Calculated properties

Within r2SCAN, the Frank partial of interstitial type in ZnTe (F-43m, #216) (b = 1/3⟨111⟩, ξ = ⟨110⟩, SF plane (111), best core geometry from the search, dipole configuration under periodic boundary conditions, core spacing 22 Å) (remark: not checked against measurements) is found to have a d_min(Zn-Te) at the Te core of 2.57 Å, a length of the most extended zinc–tellurium bond at the tellurium core of 2.86 Å and a Te-Te bond length at the Te core of 2.78 Å.